Calculated properties

Calculations on the Nb-Rh-Cu compound Nb2RhCu in P4/mmm, No. 123 with r²SCAN yield a unscreened plasma energy of free electrons of 6.33 eV, a lowest plasmon of 14.36 eV, a plasmonic quality −ε1/ε2 at 633 nm of 0.74, a sunlight absorbed by an opaque piece of 31 %, a daylight through a 10 nm film of 22 % and a width of hyperbolic range of 0.00 eV.
With r²SCAN, we obtain for the Mg-Pd-In compound Mg3Pd2In2 in R-3m, No. 166 a unscreened plasma energy of free electrons of 6.30 eV, a least unscreened plasma energy over polarisations of 3.57 eV, a lowest plasmon of 12.48 eV, a plasmonic quality −ε1/ε2 at 633 nm of 0.22, a sunlight absorbed by an opaque piece of 32 % and a daylight through a 10 nm film of 23 %.
With r²SCAN, we obtain for La2PtCuSn4 in Amm2 a unscreened plasma energy of free electrons of 2.97 eV, a least unscreened plasma energy over polarisations of 2.35 eV, a lowest plasmon of 13.16 eV, a plasmonic quality −ε1/ε2 at 633 nm of 0.06, a sunlight absorbed by an opaque piece of 43 % and a daylight through a 10 nm film of 25 %.
With r²SCAN, we obtain for niobium ruthenium germanide (NbRuGe) in Pnma, No. 62 a unscreened plasma energy of free electrons of 3.12 eV, a least unscreened plasma energy over polarisations of 2.65 eV, a lowest plasmon of 22.05 eV, a sunlight absorbed by an opaque piece of 43 %, a daylight through a 10 nm film of 17 % and a width of hyperbolic range of 0.00 eV.
Calculations on the Mg-Pd-Ga compound Mg2Pd3Ga2 in C2/m, No. 12 with r²SCAN yield a unscreened plasma energy of free electrons of 5.92 eV, a least unscreened plasma energy over polarisations of 5.73 eV, a lowest plasmon of 13.32 eV, a plasmonic quality −ε1/ε2 at 633 nm of 1.0, a sunlight absorbed by an opaque piece of 31 % and a daylight through a 10 nm film of 36 %.
With r²SCAN, we obtain for the Zn-Sn compound Zn2Sn in Cmcm, No. 63 a unscreened plasma energy of free electrons of 8.50 eV, a least unscreened plasma energy over polarisations of 7.88 eV, a lowest plasmon of 13.04 eV, a plasmonic quality −ε1/ε2 at 633 nm of 1.2, a sunlight absorbed by an opaque piece of 17 % and a daylight through a 10 nm film of 10 %.
Calculations on the Mg-Ag-Zn compound Mg3Ag2Zn in Cmmm, No. 65 with r²SCAN yield a unscreened plasma energy of free electrons of 7.86 eV, a least unscreened plasma energy over polarisations of 7.67 eV, a lowest plasmon of 9.27 eV, a plasmonic quality −ε1/ε2 at 633 nm of 1.4, a sunlight absorbed by an opaque piece of 17 % and a daylight through a 10 nm film of 20 %.
With r²SCAN, we obtain for Hf6CN5 in C2/m, No. 12 a unscreened plasma energy of free electrons of 6.48 eV, a least unscreened plasma energy over polarisations of 5.92 eV, a lowest plasmon of 3.12 eV, a width of clear window above plasmon of 0.00 eV, a plasmonic quality −ε1/ε2 at 633 nm of 6.0 and a sunlight absorbed by an opaque piece of 15 %.
With r²SCAN, we obtain for BaNiRuP2 in I-4m2 a unscreened plasma energy of free electrons of 3.95 eV, a least unscreened plasma energy over polarisations of 2.87 eV, a lowest plasmon of 13.17 eV, a sunlight absorbed by an opaque piece of 52 %, a daylight through a 10 nm film of 42 % and a width of hyperbolic range of 0.00 eV.
With r²SCAN, we obtain for Ru3Pt5 in P4/mmm a unscreened plasma energy of free electrons of 6.51 eV, a least unscreened plasma energy over polarisations of 5.02 eV, a plasmonic quality −ε1/ε2 at 633 nm of 0.79, a sunlight absorbed by an opaque piece of 20 %, a daylight through a 10 nm film of 11 % and a width of hyperbolic range of 0.00 eV.
Calculations on HoIn3 in Pm-3m with r²SCAN yield a unscreened plasma energy of free electrons of 6.52 eV, a lowest plasmon of 12.32 eV, a plasmonic quality −ε1/ε2 at 633 nm of 0.47, a sunlight absorbed by an opaque piece of 29 %, a daylight through a 10 nm film of 16 % and a mean interband ε2 from 800 to 2500 nm of 35.
With r²SCAN, we obtain for La2FeN2 in I4/mmm a unscreened plasma energy of free electrons of 2.93 eV, a least unscreened plasma energy over polarisations of 2.59 eV, a lowest plasmon of 12.28 eV, a sunlight absorbed by an opaque piece of 64 %, a daylight through a 10 nm film of 53 % and a width of hyperbolic range of 0.00 eV.
With r²SCAN, we obtain for Sc3CBi in Pm-3m a unscreened plasma energy of free electrons of 4.18 eV, a lowest plasmon of 14.16 eV, a sunlight absorbed by an opaque piece of 53 %, a daylight through a 10 nm film of 45 % and a mean interband ε2 from 800 to 2500 nm of 19.
Calculations on the V-W-Mo compound VW2Mo in P4/mmm, No. 123 with r²SCAN yield a unscreened plasma energy of free electrons of 6.62 eV, a least unscreened plasma energy over polarisations of 6.55 eV, a lowest plasmon of 15.49 eV, a plasmonic quality −ε1/ε2 at 633 nm of 0.08, a sunlight absorbed by an opaque piece of 36 % and a daylight through a 10 nm film of 19 %.
Calculations on copper scandium sulfide (Cu4ScS4) in I-42m, No. 121 with r²SCAN yield a unscreened plasma energy of free electrons of 2.28 eV, a lowest plasmon of 18.38 eV, a sunlight absorbed by an opaque piece of 75 %, a daylight through a 10 nm film of 82 %, a width of hyperbolic range of 0.00 eV and a mean interband ε2 from 800 to 2500 nm of 2.3.
Calculations on the La-Y-Mg compound LaYMg2 in P4/mmm, No. 123 with r²SCAN yield a unscreened plasma energy of free electrons of 2.87 eV, a lowest plasmon of 10.78 eV, a plasmonic quality −ε1/ε2 at 633 nm of 0.33, a sunlight absorbed by an opaque piece of 40 %, a daylight through a 10 nm film of 28 % and a width of hyperbolic range of 0.00 eV.